Computed values

[DFT-PBE] Ba₂LaIrO₆ [R3̄], biaxial ε∥ = +1.2%, (0001) plane: net moment = 0.20 μB per atom
[WC] Ba₂CaIrO₆ [Fm3̄m] (remark: not the ground state): net moment = 0.26 μB per atom
[WC] TmNiAs [F4̄3m], lattice parameters set to TmNiSb values (remark: doubtful: the cells may be in different spin or electronic states, so their differences needn't come from the stated change): net moment = 0.58 μB per atom
[PBEsol+U] Mn₂SiMoO₇ [Cm]: net moment = 0.91 μB per atom
[r2SCAN+D3(BJ)] NbRuO4 [Cmmm]: net moment = 0.20 μB per atom
[mBJ] Mn2TiMoO7 [Cm]: net moment = 0.91 μB per atom
[DFT-PBEsol] rhombohedral NdOF [R3̄m], biaxial ε∥ = -4.5%, (0001) plane: net moment = 1.00 μB per atom
[DFT-r2SCAN] SrMn₂As₂ [P3̄m1] (remark: not the ground state): net moment = 1.32 μB per atom
[DFT-PBE] MnFeAs [P6̄2m]: net moment = 1.48 μB per atom
[DFT-PBEsol] Heusler Rh₂MnSn: net moment = 1.18 μB per atom [measured: saturation moment per atom 0.775 μB (L21, spontaneous magnetisation at 4.2 or 5 K)]
[DFT-r2SCAN] Ge₂VSbTe₅ [P3m1], biaxial ε∥ = +1.6%, (0001) plane: net moment = 0.24 μB per atom
[DFT (LDA)] Ni [Fm3̄m]: net moment = 0.60 μB per atom [measured: saturation moment per atom 0.62 μB (fcc)]
[RPBE] MgCoTi₂O₆ [R3]: net moment = 0.30 μB per atom
[DFT-PBEsol] Fe₂CuPtB₄ [Pm]: net moment = 0.06 μB per atom
[PBE+U] RhFeO₃ [Pnma]: net moment = 0.00 μB per atom
[PBE+U] MgEuNi [P2₁3]: net moment = 2.38 μB per atom
[DFT (LDA)] Co₃Cu₂ [P3̄m1]: net moment = 0.93 μB per atom
[DFT (LDA)] α-TiCl3 [R-3]: net moment = 0.25 μB per atom
[DFT-PBEsol] 4H-BaMnO3 [P63/mmc], -1.5% biaxial strain in the (11-20) plane (remark: not the ground state): net moment = 0.60 μB per atom
[DFT-r2SCAN] Heusler Co2MnGa [Fm-3m], +4.5% uniaxial strain along [110]: net moment = 1.11 μB per atom [measured: unstrained Co2MnGa (L21, Fm-3m): saturation moment per atom 1.01 μB (spontaneous magnetisation at 4.2 or 5 K)]
[DFT-PBE] LiMoP2O8 [P21/c], -4.5% uniaxial strain along [100], other dimensions held: net moment = 0.08 μB per atom
[PBE+U] rhombohedral FeF₃: net moment = 0.00 μB per atom
[DFT-PBE] MnFe2 [C2/m]: net moment = 0.00 μB per atom
[DFT-PBEsol] MnFe₃ [P4/mmm]: net moment = 1.79 μB per atom